Calculated properties

With HSE06 hybrid DFT, we obtain for an ordinary Si–Si bond with additional Cl in the vicinity of the interface of SiO₂ with (001) silicon (model 2) (depth in Si = 1.9 Å, relative to interface 1) (remark: one site in one model; the defect moves or rebonds away from this site; includes a wider rearrangement of the stack; its rebonding leaves an atom further out short of a bond; this method missed its lab check) an energy of the +1/0 charge transition level above the valence-band maximum of silicon of 0.48 eV.

Calculations on an O vacancy with added 2 H near the interface of HfO2 on Si(001) (6.5 Å into the amorphous HfO2 from interface 1, the upper (001) face of Si against HfO2) with HSE06 hybrid DFT (remark: one site in one model; one charge is only metastable; the passivant doesn't stay bonded at the defect; an unsure charge correction; its depth differs with its charge; this method missed its lab check) yield an energy of the +4/+2 charge transition level above the valence-band maximum of silicon of -0.43 eV and an energy of the +3/+2 charge transition level above the valence-band maximum of silicon of -1.48 eV.

Calculations on the Pt_Si–H complex near the Si(001)/Si₃N₄ interface (depth in Si = 3.9 Å, relative to interface 1) with r2SCAN meta-GGA (remark: one site in one model; one charge is only metastable; not checked against measurements) yield an energy of the -1/-2 charge transition level above the valence-band maximum of silicon of 1.07 eV.

Calculations on interstitial Si near the interface of Si4O5N2 on Si(001) (1.6 Å into the Si from interface 1, bonded to 1 N + 1 O + 1 Si at charge +2, bonded to 2 Si at charge -1) with HSE06 hybrid DFT (remark: one site in one model; one charge is only metastable; the defect moves or rebonds away from this site; its depth differs with its charge; this method missed its lab check) yield an energy of the +2/0 charge transition level above the valence-band maximum of silicon of -0.14 eV, a CTL (+2/0) depth below the Si CBM of 1.27 eV, a Fermi level above the amorphous Si₄O₅N₂ VBM at which charge states +2 and 0 have equal formation energy of 2.35 eV, a separation between the amorphous Si₄O₅N₂ conduction-band edge and the +2/0 trap level, E_C − E_t of 3.65 eV, an energy of the 0/-1 charge transition level above the valence-band maximum of silicon of 2.07 eV and a CTL (0/-1) depth below the Si CBM of -0.95 eV.